{"compound": "bixbyite In2O3", "space_group": "Ia-3", "system": "interstitial F, charge 0, spin 1/2, about C1 symmetry, nucleus: In with 6 O at 2.10 to 2.23 Å, 2.11 Å from the atom with the most spin", "method": "DD-PBE0 on HSE06 geometries", "quadrupolar coupling constant CQ of ¹¹⁵In [MHz]": 144, "spin density integrated over the atom's Voronoi cell [electrons]": -0.005}
{"compound": "monoclinic IGZO", "space_group": "P2/m", "system": "gallium vacancy next to tungsten replacing indium (VGa–WIn), Ga and Zn ordered in rows, charge +1, spin 1/2, on the In site with 6 O at a mean 2.19 Å, about C1 symmetry, nucleus: In with 6 O at 2.14 to 2.21 Å, 4.85 Å from the atom with the most spin", "method": "r²SCAN on HSE06 geometries", "remark": "not fully relaxed", "quadrupolar coupling constant CQ of ¹¹⁵In [MHz]": 198, "spin density integrated over the atom's Voronoi cell [electrons]": 0.000}